Simulation summary

tetragonal Fe3SSe2 in P4/nmm, tetragonal; rev-vdW-DF2; DOS within ~0.4 eV of EF: 0.719 states/eV per atom
orthorhombic tridymite (O2Si) in C2221, orthorhombic, +1.5% [010] uniaxial strain; DFT (PBEsol); longest Si bond length in the first coordination shell: 1.621 Å; average Poisson strain: -0.064 %
hexagonal IPTa in P-6m2, hexagonal; optB88-vdW; DOS within ~0.4 eV of EF: 0.583 states/eV per atom
NaCl-type BaS; DFT (PBE); static k value: 14.9; vs experiment: static permittivity 11.3